First-principles data

r²SCAN+D3(BJ) gives a sheet of SiS2 in P42/nmc (1 layer) a hole mass (harmonic mean over directions) of 0.622 m_e.
rev-vdW-DF2 predicts that sulvanite-type Cu₃TaS₄ has a hole mass (harmonic mean over directions) of 0.786 m_e.
r²SCAN predicts that YScTaNbO₈ in P2 has a hole mass (harmonic mean over directions) of 2.042 m_e and an energy of mixing from YScTa2O8 and YScNb2O8 in the P2 structure of -0.508 meV/atom.
PBE+D3 gives ordered In₀.₅Ga₀.₅AlO₃ in R3 (remark: doubtful) a hole mass (harmonic mean over directions) of 1.708 m_e.
LDA predicts that ordered Si₁.₅Ge₁.₅N₄ in R-3m has a hole mass (harmonic mean over directions) of 0.809 m_e.
PBE gives Cs3BrI2 in Cmmm a hole mass (harmonic mean over directions) of 0.901 m_e.
PBE predicts that InGaN2 in Cm has a hole mass (harmonic mean over directions) of 0.202 m_e.
GLLB-SC predicts that Sn₃SSe₅ in R3 has a hole mass (harmonic mean over directions) of 0.711 m_e.
PBEsol predicts that ordered SrHf₀.₂₅Ti₀.₂₅Zr₀.₅O₃ in P4/m (remark: doubtful) has a hole mass (harmonic mean over directions) of 0.803 m_e.
PBEsol predicts that MgCl2 in Pna21 (remark: doubtful) has a hole mass (harmonic mean over directions) of 4.348 m_e.
r²SCAN gives Cd₂Hg₂MgZnTe₆ in C2 a hole mass (harmonic mean over directions) of 0.180 m_e and an energy of mixing from CdHgZnTe3 and CdHgMgTe3 in the Imm2 structure of 0.281 meV/atom.
PBEsol gives an ultrathin sheet of Hf₃S₅Se in R3 (2L) a hole mass (harmonic mean over directions) of 0.238 m_e.
mBJ gives MgCd3O4 in Pm a hole mass (harmonic mean over directions) of 1.085 m_e.
PBE predicts that ZnHfO₃ in R3c (remark: doubtful) has a hole mass (harmonic mean over directions) of 2.379 m_e.
WC gives B3 MgSe a hole mass (harmonic mean over directions) of 0.489 m_e.
r²SCAN gives Si₂Sb₃AsO₁₄ in P3 (remark: doubtful) a hole mass (harmonic mean over directions) of 3.954 m_e.
LDA predicts that a sheet of WS2 in P63/mmc (2 layers) has a hole mass (harmonic mean over directions) of 0.893 m_e.
PBE predicts that ordered BiSbSe₁.₅Te₁.₅ in Cm (remark: doubtful) has a hole mass (harmonic mean over directions) of 0.439 m_e.
PBE gives ordered In₀.₅Al₀.₅P₀.₅Sb₀.₁₂₅As₀.₃₇₅ in R3m a hole mass (harmonic mean over directions) of 0.160 m_e, an energy of mixing from InAlPAs and InAlPSb in the R3m structure of 6.146 meV/atom, a shear modulus (Hill average) of 33.28 GPa, a Young's modulus (Hill average) of 84.34 GPa, an elastic constant C11 of 111.6 GPa and an elastic constant C12 of 38.68 GPa.
PBE predicts that a sheet of WMoS4 in Pmmn (2 layers) has a hole mass (harmonic mean over directions) of 0.890 m_e.
PBE+D3 gives ordered In₀.₄Al₀.₆As in Imm2 a hole mass (harmonic mean over directions) of 0.367 m_e.
PBE+D3(BJ) predicts that BiTeCl in P6₃mc has a hole mass (harmonic mean over directions) of 0.704 m_e.
PBEsol predicts that BaCa₂F₆ in P-3m1 (remark: doubtful) has a hole mass (harmonic mean over directions) of 3.300 m_e.
PBE predicts that LaGe2TaO8 in I-4m2 (remark: doubtful) has a hole mass (harmonic mean over directions) of 0.842 m_e.
PBE gives ordered LiTa₀.₅Nb₀.₅O₃ in R-3 a hole mass (harmonic mean over directions) of 1.843 m_e and a highest zone-centre vibration of the computed cell of 867.3 cm⁻¹.
PBE+D3(BJ) gives an ultrathin sheet of PtS₂ in P-3m1 (3L) (remark: doubtful) a hole mass (harmonic mean over directions) of 0.982 m_e.
PBEsol gives Li₉Bi₂Sb in Immm a hole mass (harmonic mean over directions) of 0.232 m_e, a shear modulus (Hill average) of 24.45 GPa, a Young's modulus (Hill average) of 58.17 GPa, a highest zone-centre vibration of the computed cell of 389.6 cm⁻¹, an energy of mixing from Li3Bi and Li3Sb in the Fm-3m structure of 1.154 meV/atom and a Poisson's ratio (Hill average) of 0.190.
PBE gives ordered NaTa₀.₅Nb₀.₅O₃ in R3 (remark: doubtful) a hole mass (harmonic mean over directions) of 2.618 m_e.
r²SCAN predicts that ScAuGe in F-43m has a hole mass (harmonic mean over directions) of 0.222 m_e, a shear modulus (Hill average) of 45.89 GPa, a Young's modulus (Hill average) of 120.6 GPa, an elastic constant C11 of 146.8 GPa, an elastic constant C12 of 88.68 GPa and an elastic constant C44 of 62.35 GPa.
PBE gives ordered Mg₀.₅Cd₀.₅SnO₃ in Cm (remark: doubtful) a hole mass (harmonic mean over directions) of 4.779 m_e.
LAK gives B₂CSe in R3m a hole mass (harmonic mean over directions) of 0.347 m_e.
rev-vdW-DF2 gives ordered Sn₀.₅Ge₀.₅Bi₂Te₄ in C2/m a hole mass (harmonic mean over directions) of 0.089 m_e.